{"compound": "Ag2 Ge1 Hg1 Se4", "space_group": "I-4", "method": "HISS", "theoretical energy band gap [eV]": 1.29}
{"compound": "Al1 O1 P1 Se1 Te2", "space_group": "P1", "method": "HSE06", "theoretical energy band gap [eV]": 1.63}
{"compound": "zinc-blende CdTe", "space_group": "F-43m", "system": "+3% uniaxial strain along [110]", "method": "LDA", "theoretical energy band gap [eV]": 0.58, "expt.": "unstrained CdTe (cubic, F-43m): band gap 1.44 eV (direct)"}
{"compound": "Hg2 Mo1 O8 W1", "space_group": "C2", "method": "r2SCANh", "theoretical energy band gap [eV]": 3.36}